With HSE06, we obtain for BaCu2InSn in I-4m2 an E_form of -0.25 eV atom⁻¹. With LDA, we obtain for Cd2Zn2S3Te in P3m1 an E_form of -0.60 eV atom⁻¹.